Calculated properties

Crystal	Symmetry	Method	Direction-averaged hole mass m_h (harmonic mean) [mₑ]
BeCdGe2P4	#82	LDA	0.217